Calculations on a Br atom (bonded to Mg of the surface; accepting an H bond from O) of reacted HBr (split into Br (on Mg) and H (on O)) on bare (100) face of MgO (0.71 nm⁻² coverage) with r2SCAN+rVV10 (remark: other products may be lower) yield a bond length Br-Mg (to the surface) of 2.68 Å, a hydrogen-bond length from H to its acceptor (accepted from O) of 2.06 Å and a height above the adsorbate-free surface's top heavy atom of 2.7 Å.